According to r²SCAN, Ti$_2$WNi intermetallic [Fm-3m] has an E$_{form}$ of -0.2 eV per atom.
According to r²SCAN, Li$_2$Cu$_2$Mg$_2$PH$_4$Cl$_9$ [P1] has an E$_{form}$ of -1.2 eV per atom.
According to GGA-PBEsol, TiWBe2 [Fm-3m] has an E$_{form}$ of 0.1 eV per atom.
According to r2SCAN+rVV10, the cadmium zinc beryllium sulfide CdZn$_2$Be$_2$S$_5$ [C2] has an E$_{form}$ of -1.0 eV per atom.
According to r²SCAN, Hf3Zr5O15 [P1] has an E$_{form}$ of -3.6 eV per atom.
According to r2SCAN+rVV10, Rb$_{17}$BaMg$_9$OF$_{35}$ [I4mm] has an E$_{form}$ of -3.4 eV per atom.
At the r²SCAN level, FeRh intermetallic [P4/nmm] shows an E$_{form}$ of -0.2 eV per atom.
According to r2SCAN+rVV10, Cu$_3$Al$_{15}$TeS$_{23}$ [P1] has an E$_{form}$ of -1.1 eV per atom.
At the r2SCAN+D4 level, Ta$_2$Sb$_3$Se$_2$S$_2$ [P-1] shows an E$_{form}$ of -0.7 eV per atom.
At the HSE06 level, the scandium cobalt germanide ScCoGe [Pnma] shows an E$_{form}$ of -0.7 eV per atom.
According to r2SCAN+rVV10, Rb2Ge2Se5 [R3] has an E$_{form}$ of -0.8 eV per atom.
According to r²SCAN, the magnesium mercury aluminum selenide Mg$_9$HgAl$_4$Se$_{16}$ [P-3m1] has an E$_{form}$ of -1.2 eV per atom.
According to r²SCAN, AgInZrSe$_2$S$_2$ [Imma] has an E$_{form}$ of -1.0 eV per atom.
At the HSE06 level, the zinc beryllium selenide ZnBe$_3$Se$_4$ [P3m1] shows an E$_{form}$ of -0.9 eV per atom.
At the r2SCAN+U level, Ca$_2$Nd$_2$FeNb$_3$O$_{14}$ [P2/c] shows an E$_{form}$ of -3.2 eV per atom.
At the r2SCAN+rVV10 level, N$_2$O$_3$ [P-42$_1$m] shows an E$_{form}$ of 0.1 eV per atom.